Relaxed structures from a DFT study of Cu on Ga's site at the threading edge (a-type) dislocation in GaN (P63mc)

They can include metastable forms and reference structures, such as a clean host or a free molecule. Learned potentials proposed many of the starting structures, and made any amorphous part.

The defect in the dipole's cell (CuGa339N340, charge +1, net moment 1 μB), relaxed in r2SCAN:
680
Lattice="27.1054 0 -0.0001 1.511 27.6512 -0.0001 0 0 10.3674" pbc="T T T"
Ga 7.865 4.753 -0.001
Ga 17.972 9.796 0.001
Ga 21.076 9.757 0.001
Ga 24.171 9.835 0.001
Ga 14.908 9.942 0
Ga 27.199 10.04 0
Ga 19.519 12.522 0.003
Ga 22.586 12.539 0.003
Ga 16.495 12.684 0.002
Ga 25.593 12.755 0.001
Ga 13.503 12.901 -0.001
Ga 21.044 15.217 0.003
Ga 18.052 15.4 0.008
Ga 24.02 15.449 0.003
Ga 15.085 15.668 0.002
Ga 26.98 15.767 0.003
Ga 12.086 15.869 0.001
Ga 2.895 15.976 0.002
Ga 9.05 16.019 0.001
Ga 5.97 16.059 0
Ga 22.413 18.083 0.015
Ga 16.747 18.423 0.01
Ga 25.321 18.477 0.009
Ga 13.713 18.612 0.005
Ga 1.264 18.685 0.005
Ga 4.374 18.798 0.002
Ga 7.509 18.818 0.001
Ga 10.631 18.751 0.002
Ga 23.169 21.137 0.029
Ga 15.593 21.294 0
Ga 26.479 21.337 0.004
Ga 2.642 21.488 0.001
Ga 9.121 21.542 0
Ga 12.349 21.45 0
Ga 5.888 21.557 0
Ga 21.023 23.723 0.006
Ga 17.529 23.909 0.008
Ga 24.533 23.914 0.008
Ga 14.147 24.08 0.001
Ga 27.941 24.099 0.003
Ga 4.193 24.239 0
Ga 10.81 24.226 -0.001
Ga 7.505 24.282 -0.001
Ga 19.341 26.506 0
Ga 22.717 26.504 0
Ga 15.937 26.668 0.001
Ga 26.136 26.662 0.002
Ga 2.44 26.838 0.001
Ga 12.552 26.839 0
N 5.212 7.798 1.949
N 6.78 7.81 1.949
N 17.976 9.805 1.945
N 21.08 9.763 1.945
N 24.177 9.843 1.944
N 14.906 9.956 1.947
N 27.212 10.053 1.942
N 11.879 10.152 1.944
N 3.035 10.379 1.922
N 8.943 10.425 1.922
N 5.988 10.655 1.898
N 19.527 12.535 1.937
N 22.584 12.548 1.936
N 16.507 12.701 1.943
N 25.581 12.775 1.94
N 13.514 12.925 1.945
N 1.434 13.072 1.937
N 10.536 13.144 1.937
N 4.437 13.299 1.928
N 7.527 13.321 1.928
N 21.057 15.218 1.921
N 18.059 15.411 1.939
N 24.013 15.474 1.936
N 15.1 15.696 1.946
N 26.966 15.789 1.944
N 12.097 15.889 1.943
N 2.881 15.996 1.94
N 9.062 16.038 1.94
N 5.969 16.074 1.939
N 19.668 17.959 1.874
N 22.454 18.124 1.93
N 16.748 18.455 1.95
N 25.339 18.501 1.944
N 13.713 18.628 1.948
N 1.268 18.699 1.945
N 4.375 18.803 1.946
N 7.512 18.823 1.946
N 10.636 18.761 1.946
N 18.711 21.256 1.93
N 19.522 1.534 1.963
N 16.189 1.592 1.964
N 22.859 1.573 1.964
N 12.813 1.749 1.963
N 26.247 1.716 1.963
N 2.558 1.902 1.966
N 9.419 1.924 1.966
N 5.993 2.083 1.972
N 17.88 4.277 1.958
N 21.166 4.26 1.958
N 24.475 4.329 1.959
N 14.582 4.372 1.959
N 0.732 4.487 1.962
N 11.238 4.537 1.962
N 4.167 4.704 1.97
N 7.815 4.727 1.971
N 19.524 7.001 1.952
N 22.737 7.021 1.952
N 16.32 7.071 1.953
N 25.96 7.136 1.953
N 13.118 7.215 1.954
N 2.094 7.358 1.95
N 9.89 7.418 1.951
N 23.231 21.108 1.979
N 15.544 21.304 1.954
N 26.5 21.328 1.957
N 12.338 21.446 1.954
N 2.647 21.477 1.955
N 5.889 21.547 1.954
N 9.12 21.535 1.954
N 21.034 23.674 1.984
N 17.52 23.909 1.971
N 24.523 23.869 1.974
N 14.145 24.062 1.962
N 27.936 24.067 1.964
N 4.189 24.215 1.961
N 10.812 24.207 1.961
N 7.505 24.263 1.96
N 19.35 26.474 1.971
N 22.716 26.468 1.971
N 15.937 26.646 1.965
N 26.129 26.622 1.967
N 2.435 26.803 1.964
N 12.554 26.813 1.964
N 5.827 26.96 1.966
N 9.179 26.963 1.966
Cu 19.607 19.73 2.222
Ga 17.847 0.687 2.591
Ga 21.195 0.682 2.592
Ga 14.466 0.836 2.592
Ga 24.582 0.817 2.592
Ga 0.887 0.994 2.593
Ga 11.081 1.005 2.592
Ga 4.307 1.166 2.59
Ga 7.679 1.17 2.59
Ga 16.212 3.442 2.59
Ga 19.519 3.383 2.591
Ga 22.833 3.422 2.591
Ga 12.875 3.591 2.591
Ga 26.187 3.558 2.591
Ga 2.485 3.745 2.595
Ga 9.495 3.769 2.594
Ga 5.995 3.964 2.595
Ga 17.905 6.12 2.591
Ga 21.136 6.101 2.591
Ga 14.68 6.217 2.59
Ga 24.378 6.169 2.59
Ga 0.534 6.325 2.589
Ga 11.445 6.38 2.589
Ga 3.822 6.529 2.59
Ga 8.173 6.555 2.591
Ga 19.518 8.837 2.594
Ga 16.397 8.91 2.594
Ga 22.654 8.855 2.594
Ga 25.766 8.969 2.595
Ga 13.32 9.059 2.594
Ga 1.704 9.184 2.595
Ga 10.291 9.251 2.594
Ga 4.612 9.555 2.587
Ga 7.379 9.574 2.586
Ga 17.975 11.632 2.595
Ga 21.06 11.585 2.594
Ga 24.145 11.666 2.595
Ga 14.943 11.797 2.594
Ga 27.157 11.893 2.591
Ga 11.948 12.004 2.591
Ga 3.01 12.199 2.59
Ga 8.975 12.246 2.589
Ga 5.99 12.41 2.589
Ga 19.511 14.339 2.595
Ga 22.597 14.348 2.596
Ga 16.499 14.53 2.595
Ga 25.586 14.602 2.592
Ga 13.532 14.774 2.591
Ga 1.438 14.901 2.592
Ga 10.535 14.976 2.591
Ga 4.447 15.102 2.592
Ga 7.51 15.125 2.592
Ga 21.075 16.979 2.596
Ga 18.084 17.225 2.593
Ga 24.016 17.281 2.594
Ga 15.16 17.544 2.594
Ga 26.928 17.622 2.596
Ga 12.132 17.726 2.592
Ga 2.855 17.817 2.593
Ga 5.952 17.895 2.591
Ga 9.06 17.861 2.591
Ga 21.966 19.831 2.612
Ga 17.046 20.293 2.601
Ga 24.992 20.304 2.589
Ga 13.889 20.46 2.588
Ga 28.184 20.518 2.588
Ga 4.293 20.629 2.589
Ga 10.704 20.591 2.589
Ga 7.504 20.652 2.589
Ga 22.857 22.944 2.607
Ga 19.191 22.983 2.602
Ga 15.776 23.135 2.587
Ga 26.297 23.155 2.593
Ga 2.552 23.308 2.59
Ga 12.439 23.281 2.589
Ga 5.861 23.381 2.59
Ga 9.146 23.37 2.589
Ga 21.032 25.577 2.593
Ga 17.594 25.741 2.592
Ga 24.461 25.722 2.592
Ga 14.205 25.9 2.591
Ga 27.879 25.905 2.592
Ga 4.164 26.057 2.591
Ga 7.505 26.107 2.59
Ga 10.836 26.051 2.59
N 17.91 6.125 4.544
N 21.129 6.11 4.544
N 14.706 6.217 4.543
N 24.352 6.176 4.543
N 0.452 6.318 4.539
N 11.531 6.366 4.54
N 3.564 6.488 4.519
N 8.437 6.511 4.52
N 19.516 8.836 4.538
N 16.401 8.903 4.537
N 22.647 8.855 4.537
N 13.339 9.044 4.536
N 25.747 8.961 4.535
N 1.666 9.164 4.53
N 10.333 9.227 4.531
N 4.541 9.54 4.499
N 7.455 9.559 4.499
N 17.968 11.625 4.534
N 21.059 11.583 4.533
N 24.148 11.662 4.533
N 14.939 11.783 4.535
N 27.162 11.878 4.532
N 11.945 11.984 4.535
N 3.005 12.194 4.522
N 8.981 12.24 4.522
N 5.991 12.375 4.51
N 19.505 14.338 4.525
N 22.597 14.354 4.526
N 16.498 14.526 4.533
N 25.594 14.592 4.53
N 13.526 14.754 4.537
N 1.443 14.891 4.531
N 10.529 14.965 4.532
N 4.453 15.087 4.527
N 7.503 15.109 4.527
N 21.058 17.003 4.505
N 18.105 17.245 4.52
N 24.001 17.28 4.52
N 15.17 17.526 4.539
N 26.915 17.613 4.539
N 12.134 17.715 4.539
N 2.85 17.81 4.537
N 5.948 17.889 4.536
N 9.055 17.853 4.537
N 24.917 20.305 4.547
N 13.922 20.458 4.549
N 28.161 20.522 4.547
N 4.284 20.636 4.545
N 10.711 20.593 4.546
N 7.502 20.657 4.545
N 17.845 0.704 4.558
N 21.196 0.701 4.559
N 24.583 0.847 4.555
N 14.469 0.855 4.556
N 0.885 1.023 4.556
N 11.083 1.028 4.556
N 4.311 1.199 4.561
N 7.674 1.201 4.561
N 19.519 3.398 4.551
N 22.83 3.44 4.551
N 16.214 3.457 4.551
N 12.885 3.604 4.552
N 26.179 3.578 4.551
N 2.471 3.761 4.559
N 9.51 3.78 4.559
N 5.995 4.023 4.572
N 21.782 19.894 4.564
N 17.153 20.267 4.551
N 19.222 22.965 4.568
N 22.85 22.956 4.576
N 15.791 23.136 4.557
N 26.284 23.169 4.56
N 2.546 23.328 4.554
N 12.445 23.294 4.553
N 5.859 23.398 4.551
N 9.146 23.385 4.551
N 21.033 25.588 4.569
N 17.604 25.75 4.56
N 24.461 25.752 4.559
N 14.208 25.921 4.556
N 27.877 25.934 4.556
N 4.166 26.085 4.556
N 7.504 26.129 4.555
N 10.833 26.075 4.556
Ga 4.886 7.714 5.083
Ga 7.112 7.733 5.084
N 20.409 19.896 5.123
Ga 18.877 21.133 5.137
Ga 16.184 1.618 5.182
Ga 19.519 1.558 5.182
Ga 22.861 1.604 5.183
Ga 26.248 1.749 5.182
Ga 12.815 1.772 5.182
Ga 2.556 1.93 5.182
Ga 9.424 1.946 5.182
Ga 5.994 2.118 5.179
Ga 17.879 4.292 5.18
Ga 21.163 4.278 5.18
Ga 24.469 4.349 5.179
Ga 14.587 4.387 5.178
Ga 0.713 4.503 5.176
Ga 11.258 4.547 5.176
Ga 4.123 4.732 5.182
Ga 7.865 4.753 5.183
Ga 19.522 7.007 5.181
Ga 22.723 7.027 5.18
Ga 16.331 7.073 5.18
Ga 25.915 7.138 5.178
Ga 13.163 7.212 5.177
Ga 1.949 7.348 5.177
Ga 10.041 7.404 5.177
Ga 17.972 9.798 5.185
Ga 21.076 9.759 5.185
Ga 24.171 9.836 5.186
Ga 14.909 9.943 5.183
Ga 27.199 10.039 5.183
Ga 11.895 10.135 5.182
Ga 3.015 10.375 5.177
Ga 8.969 10.421 5.176
Ga 5.991 10.577 5.165
Ga 19.52 12.527 5.188
Ga 22.585 12.543 5.189
Ga 16.497 12.688 5.185
Ga 25.594 12.755 5.184
Ga 13.504 12.902 5.183
Ga 1.447 13.057 5.182
Ga 10.529 13.13 5.182
Ga 4.454 13.268 5.181
Ga 7.516 13.291 5.18
Ga 21.044 15.229 5.189
Ga 18.057 15.412 5.186
Ga 24.025 15.448 5.187
Ga 15.087 15.67 5.186
Ga 26.982 15.766 5.186
Ga 12.087 15.87 5.185
Ga 2.896 15.976 5.185
Ga 9.051 16.019 5.184
Ga 5.971 16.059 5.183
Ga 19.666 18.076 5.198
Ga 22.437 18.096 5.18
Ga 16.753 18.427 5.188
Ga 25.331 18.479 5.195
Ga 13.715 18.612 5.186
Ga 1.269 18.686 5.189
Ga 4.376 18.798 5.185
Ga 7.51 18.818 5.184
Ga 10.632 18.751 5.185
Ga 23.225 21.143 5.184
Ga 15.587 21.297 5.185
Ga 26.492 21.337 5.18
Ga 2.647 21.489 5.183
Ga 9.121 21.542 5.183
Ga 12.348 21.45 5.183
Ga 5.89 21.557 5.183
Ga 21.03 23.718 5.2
Ga 17.525 23.91 5.19
Ga 24.538 23.921 5.194
Ga 14.146 24.082 5.184
Ga 27.943 24.101 5.186
Ga 4.194 24.24 5.184
Ga 10.81 24.227 5.183
Ga 7.506 24.282 5.183
Ga 19.342 26.504 5.184
Ga 22.718 26.504 5.185
Ga 15.937 26.669 5.186
Ga 26.137 26.664 5.185
Ga 2.441 26.838 5.184
Ga 12.552 26.84 5.184
Ga 5.834 26.989 5.182
Ga 9.175 26.99 5.182
N 19.52 1.532 7.147
N 16.19 1.589 7.148
N 22.858 1.572 7.148
N 12.815 1.747 7.147
N 26.248 1.719 7.147
N 2.558 1.904 7.149
N 9.419 1.924 7.15
N 17.88 4.276 7.142
N 21.165 4.26 7.142
N 24.475 4.329 7.143
N 14.583 4.371 7.143
N 0.732 4.489 7.145
N 11.239 4.536 7.146
N 19.524 7.002 7.136
N 22.736 7.022 7.136
N 16.32 7.071 7.137
N 25.959 7.137 7.136
N 13.118 7.214 7.138
N 2.094 7.358 7.134
N 9.891 7.417 7.135
N 5.212 7.798 7.132
N 6.78 7.81 7.133
N 17.976 9.806 7.129
N 21.08 9.766 7.128
N 24.175 9.847 7.128
N 14.905 9.954 7.13
N 27.212 10.052 7.126
N 11.878 10.151 7.127
N 3.035 10.379 7.106
N 8.943 10.424 7.106
N 5.988 10.654 7.082
N 19.527 12.542 7.122
N 22.579 12.561 7.121
N 16.504 12.698 7.126
N 25.581 12.774 7.124
N 13.512 12.922 7.128
N 1.434 13.071 7.121
N 10.535 13.143 7.121
N 4.437 13.298 7.112
N 7.527 13.32 7.112
N 21.043 15.252 7.104
N 18.048 15.409 7.117
N 24.016 15.468 7.119
N 15.092 15.691 7.131
N 26.967 15.787 7.127
N 12.093 15.887 7.127
N 2.882 15.995 7.124
N 9.06 16.037 7.123
N 5.969 16.074 7.123
N 19.573 18.031 7.119
N 22.465 18.111 7.091
N 16.711 18.446 7.128
N 25.343 18.502 7.134
N 13.696 18.628 7.13
N 1.272 18.698 7.13
N 4.377 18.803 7.129
N 7.511 18.823 7.129
N 10.629 18.761 7.13
N 18.621 21.154 7.1
N 23.395 21.161 7.122
N 15.511 21.304 7.137
N 26.549 21.34 7.135
N 12.327 21.448 7.137
N 2.662 21.48 7.137
N 5.893 21.549 7.137
N 9.117 21.536 7.137
N 14.142 24.063 7.146
N 27.944 24.075 7.147
N 4.192 24.217 7.145
N 10.811 24.209 7.144
N 7.505 24.264 7.144
N 15.941 26.638 7.15
N 2.437 26.806 7.148
N 12.554 26.813 7.147
N 5.828 26.962 7.149
N 9.179 26.964 7.149
N 5.993 2.083 7.156
N 4.168 4.704 7.154
N 7.816 4.727 7.155
N 21.033 23.643 7.172
N 17.519 23.887 7.153
N 24.54 23.888 7.159
N 19.35 26.465 7.154
N 22.713 26.462 7.156
N 26.133 26.628 7.15
Ga 19.879 19.854 7.573
Ga 17.847 0.681 7.775
Ga 21.192 0.678 7.775
Ga 14.468 0.831 7.775
Ga 24.584 0.821 7.776
Ga 0.888 0.996 7.776
Ga 11.082 1.004 7.776
Ga 4.307 1.167 7.774
Ga 7.679 1.17 7.773
Ga 16.213 3.44 7.774
Ga 19.519 3.382 7.774
Ga 22.832 3.421 7.774
Ga 12.876 3.59 7.774
Ga 26.188 3.559 7.775
Ga 2.485 3.746 7.778
Ga 9.495 3.769 7.778
Ga 5.995 3.964 7.779
Ga 17.905 6.119 7.775
Ga 21.136 6.101 7.775
Ga 14.681 6.216 7.774
Ga 24.378 6.17 7.774
Ga 0.533 6.326 7.773
Ga 11.445 6.379 7.772
Ga 3.822 6.529 7.773
Ga 8.173 6.555 7.775
Ga 19.518 8.838 7.777
Ga 16.397 8.91 7.778
Ga 22.653 8.856 7.778
Ga 25.764 8.971 7.778
Ga 13.32 9.057 7.777
Ga 1.704 9.184 7.778
Ga 10.29 9.25 7.778
Ga 4.612 9.554 7.771
Ga 7.379 9.573 7.77
Ga 17.975 11.634 7.778
Ga 21.059 11.588 7.778
Ga 24.14 11.672 7.778
Ga 14.941 11.795 7.777
Ga 27.156 11.892 7.775
Ga 11.946 12.002 7.775
Ga 3.01 12.198 7.774
Ga 8.974 12.245 7.773
Ga 5.989 12.41 7.773
Ga 19.506 14.349 7.777
Ga 22.583 14.365 7.779
Ga 16.493 14.525 7.777
Ga 25.586 14.599 7.777
Ga 13.527 14.77 7.775
Ga 1.438 14.899 7.776
Ga 10.532 14.974 7.774
Ga 4.447 15.101 7.776
Ga 7.509 15.124 7.775
Ga 21.036 17.025 7.766
Ga 18.033 17.213 7.783
Ga 24.016 17.271 7.779
Ga 15.136 17.538 7.777
Ga 26.933 17.619 7.779
Ga 12.122 17.724 7.775
Ga 2.857 17.816 7.777
Ga 5.952 17.894 7.775
Ga 9.056 17.86 7.775
Ga 22.217 19.866 7.776
Ga 16.998 20.272 7.776
Ga 25.068 20.317 7.785
Ga 13.87 20.459 7.773
Ga 28.208 20.52 7.775
Ga 4.301 20.63 7.773
Ga 10.698 20.591 7.773
Ga 7.504 20.652 7.773
Ga 19.16 22.924 7.77
Ga 22.883 22.948 7.785
Ga 15.766 23.128 7.772
Ga 26.308 23.162 7.774
Ga 2.557 23.31 7.773
Ga 12.436 23.281 7.772
Ga 5.862 23.382 7.773
Ga 9.145 23.371 7.773
Ga 21.027 25.56 7.775
Ga 17.598 25.726 7.776
Ga 24.465 25.731 7.777
Ga 14.205 25.899 7.775
Ga 27.882 25.91 7.776
Ga 4.165 26.059 7.774
Ga 7.505 26.108 7.773
Ga 10.836 26.051 7.774
N 20.239 19.837 9.639
N 17.844 0.704 9.741
N 21.195 0.701 9.742
N 24.582 0.845 9.74
N 14.469 0.854 9.739
N 0.885 1.022 9.74
N 11.083 1.027 9.74
N 4.311 1.199 9.745
N 7.674 1.201 9.745
N 19.519 3.397 9.735
N 22.83 3.44 9.735
N 16.214 3.457 9.735
N 12.885 3.604 9.735
N 26.178 3.578 9.735
N 2.471 3.76 9.742
N 9.51 3.779 9.743
N 17.91 6.125 9.728
N 21.129 6.109 9.728
N 14.706 6.217 9.726
N 24.352 6.176 9.726
N 0.452 6.317 9.723
N 11.531 6.366 9.723
N 3.564 6.488 9.703
N 8.437 6.511 9.704
N 19.516 8.835 9.721
N 16.4 8.902 9.721
N 22.647 8.854 9.721
N 13.339 9.043 9.719
N 25.748 8.961 9.718
N 1.666 9.165 9.714
N 10.333 9.227 9.715
N 4.54 9.54 9.683
N 7.454 9.559 9.683
N 17.966 11.622 9.717
N 21.059 11.581 9.716
N 24.149 11.66 9.715
N 14.937 11.781 9.719
N 27.162 11.879 9.716
N 11.944 11.983 9.719
N 3.005 12.195 9.705
N 8.981 12.24 9.706
N 5.99 12.375 9.693
N 19.501 14.332 9.708
N 22.598 14.348 9.707
N 16.494 14.519 9.716
N 25.592 14.593 9.715
N 13.524 14.753 9.721
N 1.442 14.892 9.715
N 10.528 14.965 9.716
N 4.452 15.087 9.711
N 7.502 15.109 9.711
N 21.062 16.978 9.673
N 18.078 17.224 9.707
N 23.986 17.282 9.708
N 15.164 17.526 9.725
N 26.909 17.614 9.722
N 12.131 17.715 9.724
N 2.847 17.81 9.721
N 5.946 17.89 9.72
N 9.054 17.853 9.721
N 21.807 19.848 9.718
N 17.161 20.257 9.737
N 24.892 20.309 9.746
N 13.923 20.457 9.735
N 28.153 20.523 9.735
N 4.282 20.636 9.73
N 10.712 20.593 9.731
N 7.501 20.657 9.729
N 19.22 22.956 9.735
N 15.793 23.134 9.742
N 26.282 23.167 9.743
N 2.545 23.327 9.737
N 12.445 23.294 9.737
N 5.858 23.398 9.735
N 9.146 23.385 9.735
N 21.031 25.59 9.75
N 17.605 25.747 9.742
N 24.459 25.748 9.746
N 14.209 25.92 9.74
N 27.876 25.933 9.741
N 4.166 26.085 9.74
N 7.504 26.129 9.739
N 10.834 26.075 9.74
N 5.995 4.023 9.755
N 22.842 22.948 9.758
Ga 4.886 7.715 10.267
Ga 7.112 7.733 10.268
Ga 5.991 10.577 10.348
Ga 19.657 18.052 10.32
Ga 18.878 21.136 10.35
Ga 16.184 1.618 10.366
Ga 19.519 1.558 10.366
Ga 22.861 1.604 10.366
Ga 26.248 1.749 10.366
Ga 12.815 1.772 10.366
Ga 2.555 1.93 10.366
Ga 9.424 1.946 10.365
Ga 5.994 2.118 10.363
Ga 17.879 4.292 10.364
Ga 21.163 4.277 10.364
Ga 24.469 4.348 10.362
Ga 14.587 4.387 10.362
Ga 0.713 4.503 10.36
Ga 11.258 4.547 10.359
Ga 4.123 4.732 10.366
Ga 19.521 7.006 10.365
Ga 22.723 7.026 10.364
Ga 16.33 7.072 10.363
Ga 25.916 7.137 10.362
Ga 13.163 7.211 10.361
Ga 1.949 7.348 10.361
Ga 10.041 7.404 10.361
Ga 11.895 10.135 10.366
Ga 3.015 10.375 10.361
Ga 8.969 10.421 10.36
Ga 1.446 13.057 10.366
Ga 10.529 13.13 10.366
Ga 4.454 13.269 10.364
Ga 7.516 13.291 10.364
Ga 5.833 26.989 10.366
Ga 9.174 26.989 10.366
